Relaxed structures from a DFT study of interstitial He at the basal ⟨a⟩ edge dislocation in Co (P63/mmc)

They can include metastable forms and reference structures, such as a clean host or a free molecule. Learned potentials proposed many of the starting structures, and made any amorphous part.

The defect in the perfect supercell (Co256He, net moment 423 μB), relaxed in RPBE with the first 14 atoms held:
257
Lattice="20.1267 0 0 10.0633 16.312 0 0 0 8.7151" pbc="T T T"
Co 8.805 6.117 0.726
Co 10.063 4.078 1.453
Co 20.127 12.234 1.453
Co 10.063 6.117 2.905
Co 20.126 14.273 2.905
Co 18.869 12.234 3.631
Co 21.385 12.234 3.631
Co 8.805 6.117 5.084
Co 10.063 4.078 5.81
Co 20.127 12.234 5.81
Co 10.063 6.117 7.263
Co 20.126 14.273 7.263
Co 18.869 12.234 7.989
Co 21.385 12.234 7.989
Co 1.464 2.152 0.615
Co 18.664 2.152 0.617
Co 3.835 2.039 0.731
Co 6.315 2.039 0.725
Co 8.812 2.039 0.726
Co 11.316 2.038 0.727
Co 13.813 2.039 0.726
Co 16.294 2.039 0.731
Co 3.783 6.13 0.723
Co 6.294 6.119 0.726
Co 11.32 6.115 0.726
Co 13.833 6.119 0.726
Co 16.345 6.13 0.723
Co 18.866 6.125 0.726
Co 21.388 6.125 0.726
Co 6.286 10.188 0.723
Co 8.802 10.184 0.725
Co 11.325 10.183 0.725
Co 13.842 10.188 0.723
Co 16.355 10.198 0.727
Co 18.87 10.199 0.728
Co 21.385 10.198 0.728
Co 23.901 10.198 0.726
Co 8.767 14.199 0.704
Co 11.361 14.2 0.704
Co 13.848 14.269 0.729
Co 16.359 14.272 0.727
Co 18.871 14.272 0.727
Co 21.384 14.272 0.727
Co 23.896 14.272 0.726
Co 26.407 14.269 0.729
He 20.133 1.397 1.444
Co 20.126 4.082 1.448
Co 12.586 16.306 1.447
Co 27.665 16.307 1.448
Co 10.062 -0.002 1.453
Co 2.539 4.115 1.465
Co 5.046 4.087 1.454
Co 7.553 4.079 1.453
Co 12.571 4.079 1.453
Co 15.079 4.087 1.453
Co 17.585 4.115 1.465
Co 5.032 8.159 1.454
Co 7.546 8.152 1.452
Co 10.062 8.153 1.451
Co 12.578 8.151 1.452
Co 15.092 8.159 1.454
Co 17.608 8.164 1.45
Co 20.126 8.159 1.451
Co 22.643 8.163 1.45
Co 7.536 12.209 1.459
Co 10.062 12.202 1.45
Co 12.589 12.208 1.459
Co 15.098 12.232 1.452
Co 17.612 12.235 1.452
Co 22.641 12.235 1.452
Co 25.154 12.232 1.452
Co 10.061 15.983 1.452
Co 15.103 16.308 1.452
Co 17.615 16.31 1.453
Co 22.636 16.309 1.453
Co 25.148 16.308 1.452
Co 2.523 2.043 2.905
Co 5.045 2.041 2.906
Co 7.555 2.038 2.906
Co 10.064 2.038 2.905
Co 12.573 2.038 2.906
Co 15.083 2.041 2.906
Co 17.605 2.042 2.906
Co 5.035 6.121 2.905
Co 7.549 6.116 2.905
Co 12.578 6.116 2.905
Co 15.092 6.121 2.905
Co 17.606 6.144 2.908
Co 20.127 6.126 2.908
Co 22.649 6.144 2.908
Co 7.546 10.183 2.907
Co 10.064 10.183 2.909
Co 12.583 10.182 2.906
Co 15.095 10.197 2.905
Co 17.611 10.199 2.906
Co 20.128 10.199 2.905
Co 22.644 10.199 2.905
Co 25.16 10.197 2.905
Co 10.063 14.199 2.949
Co 12.58 14.264 2.905
Co 15.098 14.27 2.906
Co 17.613 14.273 2.907
Co 22.641 14.273 2.906
Co 25.157 14.27 2.906
Co 27.675 14.265 2.905
Co 20.126 2.151 3.13
Co 3.772 -0.001 3.624
Co 6.291 -0.001 3.63
Co 8.806 -0.001 3.632
Co 11.319 -0.001 3.632
Co 13.834 -0.001 3.63
Co 16.352 -0.001 3.625
Co 3.786 4.086 3.631
Co 6.296 4.079 3.632
Co 8.807 4.078 3.632
Co 11.318 4.077 3.631
Co 13.829 4.079 3.631
Co 16.339 4.086 3.631
Co 18.842 4.114 3.635
Co 21.409 4.114 3.635
Co 8.803 8.15 3.63
Co 11.321 8.149 3.631
Co 6.288 8.153 3.632
Co 13.836 8.153 3.632
Co 16.348 8.167 3.632
Co 18.867 8.165 3.63
Co 21.384 8.165 3.63
Co 23.903 8.167 3.632
Co 8.792 12.207 3.633
Co 11.332 12.207 3.633
Co 13.841 12.231 3.632
Co 16.354 12.235 3.631
Co 23.898 12.235 3.631
Co 26.41 12.232 3.632
Co 11.32 16.307 3.636
Co 28.931 16.307 3.636
Co 1.287 2.042 5.122
Co 3.794 2.042 5.07
Co 6.302 2.039 5.083
Co 8.81 2.038 5.083
Co 11.318 2.038 5.083
Co 13.826 2.039 5.083
Co 16.334 2.042 5.07
Co 18.841 2.041 5.123
Co 3.779 6.126 5.082
Co 6.292 6.117 5.084
Co 11.321 6.113 5.084
Co 13.836 6.116 5.084
Co 16.349 6.126 5.082
Co 18.868 6.134 5.09
Co 21.386 6.134 5.09
Co 6.289 10.193 5.083
Co 8.806 10.184 5.089
Co 11.322 10.184 5.089
Co 13.839 10.193 5.083
Co 16.353 10.2 5.085
Co 18.869 10.202 5.085
Co 21.387 10.202 5.084
Co 23.902 10.2 5.085
Co 8.802 14.266 5.09
Co 11.327 14.266 5.09
Co 13.841 14.27 5.081
Co 16.356 14.274 5.085
Co 18.871 14.273 5.085
Co 21.384 14.273 5.084
Co 23.899 14.274 5.085
Co 26.413 14.27 5.081
Co -0.001 -0.001 5.815
Co 5.034 0 5.806
Co 7.549 -0.001 5.81
Co 10.062 -0.001 5.81
Co 12.575 -0.001 5.809
Co 15.09 0 5.807
Co 2.527 4.096 5.805
Co 5.037 4.079 5.81
Co 7.551 4.077 5.811
Co 12.574 4.077 5.81
Co 15.087 4.079 5.81
Co 17.597 4.096 5.806
Co 20.125 4.091 5.797
Co 10.062 8.148 5.807
Co 5.032 8.158 5.811
Co 7.546 8.151 5.809
Co 12.579 8.15 5.808
Co 15.092 8.158 5.811
Co 17.607 8.166 5.808
Co 20.126 8.171 5.806
Co 22.644 8.166 5.808
Co 7.543 12.227 5.808
Co 10.063 12.227 5.801
Co 12.582 12.227 5.808
Co 15.095 12.235 5.81
Co 17.611 12.237 5.81
Co 22.642 12.237 5.81
Co 25.157 12.235 5.811
Co 12.585 16.307 5.806
Co 27.667 16.306 5.807
Co 2.558 2.04 7.232
Co 17.57 2.04 7.233
Co 5.052 2.041 7.257
Co 7.558 2.039 7.261
Co 10.064 2.038 7.262
Co 12.57 2.038 7.261
Co 15.075 2.041 7.258
Co 20.127 2.046 7.274
Co 5.035 6.115 7.262
Co 7.549 6.115 7.262
Co 12.578 6.114 7.262
Co 15.092 6.115 7.262
Co 17.603 6.133 7.261
Co 20.127 6.141 7.26
Co 22.652 6.133 7.261
Co 7.543 10.186 7.261
Co 10.064 10.182 7.261
Co 12.585 10.185 7.261
Co 15.096 10.198 7.262
Co 17.612 10.2 7.264
Co 20.128 10.2 7.264
Co 22.644 10.2 7.263
Co 25.159 10.198 7.262
Co 10.064 14.265 7.263
Co 12.586 14.268 7.258
Co 15.098 14.273 7.263
Co 17.613 14.273 7.263
Co 22.641 14.274 7.263
Co 25.157 14.273 7.263
Co 27.669 14.269 7.258
Co 6.293 0 7.988
Co 8.806 -0.001 7.989
Co 11.318 -0.002 7.989
Co 13.831 0 7.988
Co 3.778 4.085 7.991
Co 6.294 4.078 7.989
Co 8.807 4.078 7.989
Co 11.317 4.077 7.989
Co 13.83 4.078 7.989
Co 16.346 4.085 7.991
Co 18.867 4.113 7.961
Co 21.384 4.114 7.962
Co 11.32 8.149 7.987
Co 6.288 8.152 7.988
Co 8.804 8.15 7.987
Co 13.836 8.152 7.988
Co 16.349 8.163 7.987
Co 18.867 8.164 7.986
Co 21.385 8.164 7.987
Co 23.902 8.164 7.988
Co 8.806 12.208 7.974
Co 11.319 12.208 7.974
Co 13.835 12.232 7.989
Co 16.352 12.235 7.988
Co 23.9 12.236 7.988
Co 26.416 12.232 7.99
Co 11.329 16.309 7.985
Co 13.844 16.309 7.988
Co 26.408 16.309 7.988
Co 28.923 16.308 7.986
